First-principles data

| Compound | Space group | System | Functional | Result |
|---|---|---|---|---|
| Ti2TaRu3 | Cmmm | - | r2SCAN | unit-cell parameter a 4.389 angstrom; lattice constant b 13.13 angstrom; c-axis length 3.104 angstrom; calculated density 10.77 g/cm³; mean distance to the closest neighbouring atom 2.666 angstrom; min. internuclear distance 2.654 angstrom |
| Ag4In | I4/m | - | r2SCAN | unit-cell parameter a 6.605 angstrom; c-axis length 4.158 angstrom |
| intermetallic W2Ir3Zn | P4/mmm | - | r2SCAN | unit-cell parameter a 2.799 angstrom; c-axis length 11.08 angstrom |
| C3Si5 | I-42m | Sb dopant on a Si site (4-fold site), with 4% antimony | r2SCAN | unit-cell parameter a 4.679 angstrom; c-axis length 9.208 angstrom; mean dopant–neighbour distance over the 4 closest atoms 2.396 angstrom; relative change in volume per atom 1.340 % |
| intermetallic TiV5W2 | I4/mmm | Hf dopant on a Ti site, substitution level 1/4 | r2SCAN | unit-cell parameter a 6.141 angstrom; c-axis length 6.119 angstrom; mean dopant–neighbour distance over the 8 closest atoms 2.700 angstrom; relative change in volume per atom 0.917 % |
| scandium titanium tin nitride Sc2TiSnN | P4/mmm | In dopant on a Sc site, substitution level 1/12 | r2SCAN | unit-cell parameter a 4.528 angstrom; c-axis length 4.105 angstrom; mean dopant–neighbour distance over the 2 closest atoms 2.366 angstrom; relative change in volume per atom 1.179 % |
| Si8Ge3Sn5 | P1 | - | r2SCAN | unit-cell parameter a 4.126 angstrom; lattice constant b 9.223 angstrom; c-axis length 10.89 angstrom |
| intermetallic Cs4TlBi3 | Pmm2 | - | r2SCAN | unit-cell parameter a 4.852 angstrom; lattice constant b 6.070 angstrom; c-axis length 14.15 angstrom |